MgHgTe2 [C2/c] was studied in DSH, where its calculated E_gap equals 1.6 eV. Within PET-OMat-S (machine-learned potential), cubic ZnCoPtTa [F-43m, no. 216] (remark: not the ground state) is found to have a formation enthalpy of -0.4 eV atom⁻¹.